DFT results

PET-OMAD-S (machine-learned potential) run on Au2ScHgSi2 (P-6m2, No. 187) finished: Voigt–Reuss–Hill shear modulus = 37.74 GPa, aggregate Young's modulus Y (VRH) = 100.8 GPa, elastic stiffness constant C11 = 185.5 GPa, elastic stiffness constant C12 = 87.33 GPa, elastic stiffness constant C13 = 66.27 GPa, elastic stiffness constant C33 = 131.7 GPa